Calculated properties

formula; symmetry; functional; result
AuSe4S2Br2; P-1, #2; r²SCAN+rVV10 shifted to the HSE06 gap; "computed onset above band gap 0.12 eV; onset of direct absorption at 10 per μm 1.11 eV; direct absorption at 589 nm 14 per μm; efficiency of an ideal solar cell 0.5 μm thick by direct absorption 19.0 %"
thorium tritelluride; P21/m, #11; r²SCAN+rVV10; "hole mass (at 25° from a) 0.88 m_e; hole mass (along b) 1.2 m_e; hole mass (along [101]) 1.8 m_e"
TaV2S6; P-1, #2; HSE06; computed band gap 0.00 eV
LiEuP4O12; C2/c; r2SCAN; "gap slope with pressure 31.3 meV/GPa; computed gap slope with log volume -1.75 eV; computed least direct gap slope with log volume -1.76 eV; log moment slope with log volume 0.09; hydrostatic bulk modulus 56.0 GPa"
CrAm2TaO6; C2/m, #12; r²SCAN+U; "electrons per atom (filled shells, Cr 3d) 4.1; band centre from the Fermi level (filled shells, Cr 3d) -4.69 eV; electrons per atom (filled shells, Am 6d) 0.9; band centre from the Fermi level (filled shells, Am 6d) -6.23 eV; electrons per atom (filled shells, Am 5f) 6.8; band centre from the Fermi level (filled shells, Am 5f) -0.36 eV"
MgTi2NiPt2Zn2; P-4m2, #115; r2SCAN; computed band gap with spin-orbit coupling 0.00 eV
Sc4GaGeN2; P-6m2; r2SCAN; resistivity times mean free path along worst axis 90.2 ×10⁻¹⁶ Ω m²
AcCdSi; Imma, #74; r2SCAN; computed band gap 0.00 eV
CoMn2Ti3(PO4)6; P1, #1; r²SCAN+U; "shear modulus 58.0 GPa; Young's modulus 151 GPa; Poisson ratio 0.30; density 3.29 g/cm³; hydrostatic bulk modulus 129 GPa; universal anisotropy index 0.06"
Nb6Mo5Pt; Immm; r2SCAN; "width of hyperbolic range 0.00 eV; mean interband ε2 from 800 to 2500 nm 65"
ZnVF6; C2/m, #12; r²SCAN+U; mean electron mass 27.00 electron masses
ordered TlTe0.5S1.5; Pnma, #62; r²SCAN+rVV10; "nearest neighbours (Te–S) 2.38 Å; nearest neighbours (Tl–S) 3.06 Å"
Mn3SnO8; P63mc, #186; HSE06; sizes of the largest moments within atomic spheres (Mn) 2.67 μB
Ta6Si5; Ibam; r2SCAN; "colour CIELAB (L*) 75; colour CIELAB (a*) 3; colour CIELAB (b*) 0.00; colour CIELAB (C*) 3"
CuSeO4; P-1; r²SCAN+U; "mean Bader basin volume (Cu) 12.2 Å³; mean Bader basin volume (Se) 8.0 Å³; mean Bader basin volume (O) 15.3 Å³"
Sc6P2S3; C2/m, #12; r2SCAN; bulk modulus 91 GPa
Mg2Am3Sb3O14; R-3m; r2SCAN; energy of formation -2.50 eV per atom
Rb2HfIBr5; I4mm; HSE06; computed band gap 3.70 eV
Rb2NbOF5; I4mm, #107; HSE06; "computed least direct gap 6.50 eV; computed band gap with spin-orbit coupling 6.46 eV"
CsKNa2Li12Si4O16; I4/m, #87; r2SCAN; "bulk over shear modulus 1.68; longitudinal sound speed 6.71 km/s; transverse sound speed 3.86 km/s; mean sound speed 4.29 km/s; Debye temperature 580 K; minimum lattice thermal conductivity 1.7 W/(m K)"
CsRhTe2; R-3m, #166; r²SCAN+rVV10; "electrons per atom (filled shells, Te 5p) 4.4; band centre from the valence band top (filled shells, Te 5p) -2.83 eV"
Ce5NpN6; C2/m, #12; HSE06; computed band gap 0.00 eV
C11H8Br2N4; Cc; HSE06; "computed least direct gap 2.72 eV; computed band gap with spin-orbit coupling 2.72 eV"
CaPdAu4; F-43m, #216; r2SCAN; "plasma frequency 4.65 eV; rms Fermi velocity 8.39 ×10⁵ m/s; resistivity times mean free path 19.3 ×10⁻¹⁶ Ω m²"